At the r2SCAN+rVV10 level, rhombohedral ordered GeS0.5Te0.5 (R3m) (pressure: 6 GPa) shows a volume strain εV of -10.88 %.

At the HSE06 level, pirquitasite (Ag2ZnSnS4) (I-4) (pressure: 8 GPa) shows a volume strain εV of -10.21 %.